Simulation summary

crystal, case, functional, remark, result
"breaking by HF2⁻ in the presence of NH4⁺, in water, of the Si-Si bond of an edge Si(OH)F-Si on a ten-atom silicon cage capped with H (a (100)-face cluster model of silicon)", "associative mechanism, 3 additional explicit waters, preformed etchant complex at 1 mol/L", PBE0-D3(BJ)/SMD//B3LYP-D4, "this method missed its lab check; in ωB97M-V/SMD it lies below a neighboring minimum, so is no barrier from that side", "Gibbs energy of the third transition state relative to the separated reactants (2 H transfers, 25 °C) 30.1 kJ/mol"
cleavage of the Si–O bond by HF in water for the SiF3-OSi(OH)3 cluster model of SiO2, "microsolvated by 4 extra waters, 1 mol/L etchant, associative route", ωB97M-V/SMD//B3LYP-D4, "this method missed its lab check; in ωB97M-V/SMD it lies below a neighboring minimum, so is no barrier from that side", "Gibbs energy of the third transition state relative to the separated reactants (H transfer, 25 °C) -6.5 kJ/mol"
wet-etch step in which aqueous OH⁻ breaks the Si-H bond of the silicon model cluster SiH(SiH3)F-H, "microsolvated by 3 extra waters, 1 mol/L etchant, associative route", r²SCAN-D4/SMD//B3LYP-D4, "this method missed its lab check; in ωB97M-V/SMD it lies below a neighboring minimum, so is no barrier from that side", "Gibbs energy of the third transition state relative to the separated reactants (H transfer, 25 °C) 1.6 kJ/mol"
the aqueous cleavage of the Ge-O bond of Ge(OH)2F-OSiH3 (a cluster model of SiGe's oxide) by OH⁻, "3 further explicit waters, etchant at 1 mol/L, associative path", LC-ωPBE-D3(BJ)/SMD//B3LYP-D4, "this method missed its lab check; in ωB97M-V/SMD it lies below a neighboring minimum, so is no barrier from that side", "Gibbs energy of the third transition state relative to the separated reactants (2 H transfers, 25 °C) 4.0 kJ/mol"